Simulation summary

crystal & system & method & remark & result \\
\hline
a-SiO2 with a surface OH coverage of 4.1 per nm² & reaction O-H* + Mo(NtBu)2(NMe2)2 → O-Mo(NtBu)2(NMe2)* + HNMe2 (Mo(NtBu)2(NMe2)2 = bis(tert-butylimido)bis(dimethylamido)molybdenum) at a full inhibitor layer of trimethoxy(propyl)silane (bound by Si(nPr)(OMe)3 + H* → SiC5H13O2* + CH4O; 2.8 per nm²), 1.45 nm² periodic slab, gas held at 10 Pa & transition-state theory on ωB97M-V//r²SCAN+rVV10 & not checked against measurements; from a constrained structure, not a true saddle; one patch of a glass that a learned potential made; the slab has a lower form; with estimated vibrations & log10 of the rate constant of the reaction from the adsorbed state in s⁻¹ (250 °C) -36.9 \\
a-Si3N4 slab terminated by NH2 (4.3 nm⁻²) and NH (4.3 nm⁻²) & reaction [CHO2]* + Ru(EtCp)2 → EtCp* + [CHO2]Ru(EtCp) (Ru(EtCp)2 = bis(ethylcyclopentadienyl)ruthenium) at a full inhibitor layer of HCOOH (bound by HCOOH + NH2* → CHO2* + NH3; 4.3 per nm²), 1.16 nm² periodic slab, gas held at 10 Pa & transition-state theory on rev-vdW-DF2//r²SCAN+rVV10 & not checked against measurements; a higher saddle may lie on the way; from a constrained structure, not a true saddle; its edge-sharing tetrahedra may be unusually reactive; one patch of a glass that a learned potential made; the slab has a lower form; with estimated vibrations & log10 of the rate constant of the reaction from the adsorbed state in s⁻¹ (250 °C) -26.3 \\
clean (0001) surface of ruthenium & reaction HfCp(NMe2)3 → Hf(C5H5)(NMe2)2* + NMe2* (HfCp(NMe2)3 = (cyclopentadienyl)tris(dimethylamido)hafnium) at a full inhibitor layer of acetic acid (bound by AcOH → C2H3O2* + ½ H2; 7.6 per nm²), 1.57 nm² periodic slab, gas held at 10 Pa & transition-state theory on rev-vdW-DF2//r²SCAN+rVV10 & not checked against measurements; a structure isn't fully relaxed; a surface atom is drawn up, over an unknown barrier; from a constrained structure, not a true saddle; with estimated vibrations & log10 of the rate constant of the reaction from the adsorbed state in s⁻¹ (250 °C) -62.3 \\
amorphous Al2O3 with 7.2 OH per nm² & reaction O-H* + MoO2Cl2 → O-MoO2Cl* + HCl at a full inhibitor layer of butylphosphonic acid (bound by BuPO3H2 + OH* → PC4H10O3* + H2O; 5.4 per nm²), 1.11 nm² cell, gas at 10 Pa & transition-state theory on optB88-vdW//r²SCAN+rVV10 & not checked against measurements; from a constrained structure, not a true saddle; one patch of a glass that a learned potential made; the reference layer relaxed to a lower form; the slab has a lower form; with estimated vibrations & log10 of the rate constant of the reaction from the adsorbed state in s⁻¹ (400 °C) -31.8 \\
a-HfO2 with a surface OH coverage of 6.7 per nm² & reaction O-[C3H9Si]* + Hf(NMe2)4 → O-Hf(NMe2)3* + [C3H9Si]NMe2 (Hf(NMe2)4 = tetrakis(dimethylamido)hafnium) at a full inhibitor layer of hexamethyldisilazane (bound by SiMe3(NHSiMe3) + H* → SiC3H9* + SiC3H11N; 2.5 per nm²), less one molecule per cell,, 1.19 nm² periodic slab, gas held at 10 Pa & transition-state theory on HSE06-D3(BJ)//r²SCAN+rVV10 & not checked against measurements; from a constrained structure, not a true saddle; one patch of a glass that a learned potential made; other bonds change too; with estimated vibrations & log10 of the rate constant of the reaction from the adsorbed state in s⁻¹ (250 °C) -3.4 \\
clean (110) surface of tungsten & reaction [C2H3O2]* + MoO2Cl2 → Cl* + [C2H3O2]MoO2Cl* at a full inhibitor layer of acetic acid (bound by AcOH → C2H3O2* + ½ H2; 7.4 per nm²), 1.48 nm² periodic slab, gas held at 10 Pa & transition-state theory on optB88-vdW//r²SCAN+rVV10 & not checked against measurements; an unconfirmed saddle; the adsorbed precursor is ionized, so this holds only at about one per cell; with estimated vibrations & log10 of the rate constant of the reaction from the adsorbed state in s⁻¹ (400 °C) -4.7 \\